[DFT (r2SCAN)] ordered Ba0.5Sr0.5S0.5Te0.5 (R3m): hole conductivity effective mass (directional harmonic mean) = 0.516 m0
[DFT (LDA)] Al3PAs2 (I-4m2), biaxially strained by +0.8% in the (110) plane: E_strain = 0.990 meV/atom, half-trace of the in-plane stress tensor (compression negative) = 0.919 GPa
[DFT (r2SCAN)] VO2 (Pnnm), constrained to the MnO2 lattice: electronic density of states near the Fermi level (within about 0.2 eV) = 0.470 states/eV per atom, DOS spin polarization near EF = 100 %, maximum local spin moment = 0.921 μB
[EAM (force field)] Zr2CoNi (P21/m) (remark: doubtful: it relaxed to a cell whose proportions differ from the given one's by over 8%; without LO-TO splitting): ω_max(Γ) = 277 cm^-1
[optB88-vdW] ordered InAl0.5Ga0.5BP3 (P1): calculated lowest direct bandgap = 0.818 eV
[MACE-MPA-0 (machine-learned potential)] RhCu2Al (I4/mmm): lowest ω_opt(Γ) (< 0 if imaginary) = 129.9 cm^-1
[DFT-PBEsol] CsCl-type LuZn: electronic density of states near the Fermi level (within about 0.2 eV) = 0.847 states/eV per atom, average band velocity magnitude at EF = 3.998 10⁵ m/s
[hybrid DFT (HSE06)] Mg2Zn3Al (R-3m): cell volume per atom = 17.3 Å³ per atom
[SevenNet-0 (machine-learned potential)] Y3RuNi2 (P4/mmm): compression modulus = 100 GPa
[MACE-MPA-0 (machine-learned potential)] PdIn2 (I4/mcm), biaxially strained by -1.6% in the (100) plane: lowest ω_opt(Γ) (< 0 if imaginary) = 64.55 cm^-1
[HISS] RuCo2Ni2 (R-3m) (remark: doubtful): cell volume per atom = 12.8 Å³ per atom
[hybrid DFT (HSE06)] MgPd5Se (P4/mmm): calculated VBM–CBM gap = 0.00 eV
[hybrid DFT (HSE06)] antiperovskite Sr3SnO (Pm-3m), biaxially strained by +1.2% in the (001) plane (remark: doubtful: the result may have an error that comes from the set-up or the analysis): half-trace of the in-plane stress tensor (compression negative) = 1.321 GPa
[DFT (r2SCAN)] double perovskite Ba2MgMoO6: low-frequency dielectric constant = 22.8
[rVV10] Ge2TeSe6 (C2/m), constrained to the Sn2TeSe6 lattice: lowest ω_opt(Γ) (< 0 if imaginary) = 40.28 cm^-1
[vdW-DF2] ordered BaLaCuS2Te0.5Se0.5 (Amm2): me* = 0.93 m0
[DFT (r2SCAN)] SrAgPt2Sn (I-4m2), constrained to the SrMgPt2Sn lattice: average distance from each atom to its closest neighbor = 2.786 Å, average Ag-site bond length (4 nearest neighbors) = 2.727 Å
[DFT-PBEsol] ScMgAu2 (P4/mmm): cell volume per atom = 18.2 Å³ per atom
[vdW-DF3-opt2] LaPdP (P63/mmc) (remark: without LO-TO splitting): ω_max(Γ) = 277 cm^-1
[r2SCAN+rVV10] Ba2NiHg (R3m): ΔHf = -0.17 eV/atom
[optB88-vdW] PtCoO2 delafossite, biaxially strained by +3% in the (10-10) plane: average band velocity magnitude at EF = 4.069 10⁵ m/s, E_strain = 28.41 meV/atom, half-trace of the in-plane stress tensor (compression negative) = 13.46 GPa
[BEEF-vdW] YInSe2 (R3m): me* = 0.51 m0
[PET-OMat-S (machine-learned potential)] ordered Sc3Al0.5Ga0.5N (Fm-3m): cell volume per atom = 17.1 Å³ per atom
[DFT (r2SCAN)] Ti4RhCu (Cmmm): a = 4.285 Å, lattice parameter b = 9.941 Å, unit-cell parameter c = 4.285 Å, mass density = 6.512 g/cm³, average distance from each atom to its closest neighbor = 2.672 Å
[DFT (r2SCAN)] Cd2GeSiSb4 (I-4): mass density = 5.449 g/cm³, average distance from each atom to its closest neighbor = 2.660 Å, a = 6.373 Å, unit-cell parameter c = 12.20 Å, average Sb-site bond length (4 nearest neighbors) = 2.724 Å
[r2SCAN+rVV10] VFe4AlSi2 (R-3m), biaxially strained by -1.5% in the (10-10) plane: cell volume per atom = 10.4 Å³ per atom
[hybrid DFT (HSE06)] BaSrCdAs2 (Cmc21), biaxially strained by -3% in the (001) plane: longest Sr bond length in the first coordination shell = 3.621 Å, lattice strain perpendicular to the (001) planes = 3.170 %
[DFT-PBEsol] LiAg3TiSe4 (P-43m): low-frequency dielectric constant = 11.4
[PET-OMat-S+D3(BJ) (machine-learned potential)] In2CS (I-42d): cell volume per atom = 20.7 Å³ per atom
[DFT (LDA)] NiCo2Sn2 (P-6m2) (remark: not the ground state): electronic density of states near the Fermi level (within about 0.2 eV) = 0.967 states/eV per atom, DOS spin polarization near EF = -46.98 %, maximum local spin moment = 0.897 μB
[DFT (LDA)] BaAuSi2P3 (P21/m): calculated lowest direct bandgap = 1.363 eV
[HISS] ZnCrF6 (R-3): cell volume per atom = 12.8 Å³ per atom